Simulation summary

## tetragonal Y3Au2Al (No. 123), Al_Au (q = 0), 24 atoms per supercell
r2SCAN meta-GGA results
density of states within about 0.4 eV of the Fermi energy: 0.537 states/eV per atom

## V3Mo5N8 (P-3m1), neutral Mo vacancy (site 2 of 3), 32-atom cell, from the pure elements
HSE06 hybrid DFT results
remark: doubtful: it includes the strain energy of another functional's geometry
formation energy E_f: 1.65 eV

## triclinic Rh2Ga5 (No. 2)
HISS results
density of states within about 0.4 eV of the Fermi energy: 0.161 states/eV per atom

## orthorhombic Rh2Ir5Pt (No. 21)
MACE-MPA-0 (machine-learned potential) results
polycrystalline shear wave velocity: 3.090 km/s
Debye temperature ΘD from the average sound velocity: 421.8 K

## ScAsSe (Pnma), (001) surface, 9.0 Å film
DFT-LDA results
VBM depth below vacuum: 4.95 eV

## cubic Y3AlN4 (No. 221)
AM05 results
remark: doubtful: it includes the strain energy of another functional's geometry
E_form: -1.34 eV/atom

## Sr2HgAsSb (Cmc21)
HSE06 hybrid DFT results
theoretical smallest valence-to-conduction band gap at the same k-point: 0.425 eV

## triclinic La3Ga3Al (No. 2), Al_La (q = 0) (next to 2 Al, 6 Ga and 4 La), 28 atoms per supercell
HSEsol results
density of states within about 0.4 eV of the Fermi energy: 0.449 states/eV per atom

## TiMo8 (C2/m), (100) surface, 12.0 Å film
r2SCAN meta-GGA results
surface formation energy: 3.23 J m⁻²

## Mo2GaC MAX phase (No. 194), In_Mo, 1 in every 16 substituted
DFT (PBEsol) results
density of states within about 0.4 eV of the Fermi energy: 0.570 states/eV per atom

## tetragonal ordered Sr0.5Ca0.5TiO3 (No. 121)
DFT (PBEsol) results
E_form: -3.26 eV/atom

## orthorhombic ordered Sr0.5Ca0.5MgAg2 (No. 25)
DFT (PBEsol) results
E_form: -0.23 eV/atom

## orthorhombic MoPt6Ni5 (No. 65), Cu_Pt (next to 2 Mo, 6 Ni and 4 Pt), 1 in every 18 substituted
HSE06 hybrid DFT results
remark: doubtful: it includes the strain energy of another functional's geometry
substitutional energy: 0.32 eV

## (11-20) trigonal Ni2AuSn2 surface (No. 156), t_film = 8.5 Å
DFT-LDA results
WF: 4.67 eV

## monoclinic BaPdBiSb (No. 11), Va_Pd (q = 0), 32 atoms per supercell
HSE06 hybrid DFT results
density of states within about 0.4 eV of the Fermi energy: 0.344 states/eV per atom

## orthorhombic V2Cr2Al5 (No. 71)
PET-OMat-S (machine-learned potential) results
frequency of the highest optical mode at Γ in the computed cell: 372.2 cm⁻¹

## monoclinic ordered In0.5Ga0.5As0.875Sb0.125 (No. 6), Pb_In (site 4 of 4), 1 in every 8 substituted
SCAN+rVV10 results
remark: doubtful: it includes the strain energy of another functional's geometry
substitutional energy: 1.31 eV

## monoclinic Fe3Pd2Pt2Ni2 (No. 8)
EAM (force field) results
arithmetic mean of the Voigt and Reuss shear moduli: 42.21 GPa
Hill Young's modulus EH: 117.6 GPa
frequency of the highest optical mode at Γ in the computed cell: 253.8 cm⁻¹
E_mix (ref. Fe3Pt4Ni2 and Fe3Pd4Ni2, both C2/m): 29.69 meV atom⁻¹
Poisson's ratio (Voigt–Reuss–Hill average): 0.393
longitudinal wave velocity of the polycrystalline aggregate: 4.306 km/s

## hexagonal Fe2Si (No. 189), Os_Fe (13-fold site), 1 in every 18 substituted
PBEsol+DMFT results
largest persistent d-electron local moment in the paramagnet: 1.890 μ_B
largest instantaneous d-shell magnetic moment: 2.326 μ_B

## Y6ZnGeN8 (P-42m)
r2SCAN meta-GGA results
unit-cell parameter a: 5.107 Å
c lattice constant: 10.10 Å

## monoclinic CdMg3Zn2Te6 (No. 8)
r2SCAN meta-GGA results
mean Zn–neighbor distance (4 nearest neighbors): 2.676 Å
mean Mg–neighbor distance (4 nearest neighbors): 2.788 Å

## Mg2ScSbO6 (R3)
HSE06 hybrid DFT results
theoretical maximum bandgap in the neighbourhood of the Fermi energy: 5.697 eV
theoretical HOMO-LUMO energy gap ΔEHL: 5.697 eV

## Mg4Cu2Zn (R-3m)
DFT (PBEsol) results
remark: without LO-TO splitting
highest optical phonon frequency at Γ: 279 cm⁻¹

## In2Ga2BAs5 (Cm), N substituting for As (site 2 of 5), 1 in 15
DFT (PBEsol) results
substitutional energy: 0.49 eV

## (010) monoclinic Co3PdNi6 surface (No. 11), t_film = 3.5 Å
DFT (PBEsol) results
WF: 4.98 eV

## tetragonal Ba2CdH6 (No. 139), Va_H (q = 0) (2-fold site), 36 atoms per supercell
r2SCAN meta-GGA results
remark: doubtful: the moment doesn't fit the electron count, so bands are partly filled on this k-mesh
net spin magnetization integrated over the cell: 0.630 μ_B
maximum local spin moment: 0.012 μ_B

## PdAg3 (P63/mmc), (10-11) surface, 10.1 Å film
HSE06 hybrid DFT results
theoretical energy gap: 0.00 eV

## monoclinic H2MnPCO6 (No. 12), Si_P, 1 in every 4 substituted
r2SCAN meta-GGA results
remark: doubtful
substitutional energy: -0.33 eV

## tetragonal FeIr3Ga2 (No. 123)
DFT (PBEsol) results
E_form: -0.25 eV/atom

## orthorhombic PtCu3Zn4 (No. 51)
HSE06 hybrid DFT results
density of states within about 0.4 eV of the Fermi energy: 0.236 states/eV per atom

## tetragonal Zr3Fe2Rh (No. 123)
HSE06 hybrid DFT results
remark: doubtful: it includes the strain energy of another functional's geometry
E_form: -0.32 eV/atom

## tetragonal Rb2MnF5 (No. 123)
r2SCAN meta-GGA results
remark: not the ground state
atomic volume: 18.8 A^3/atom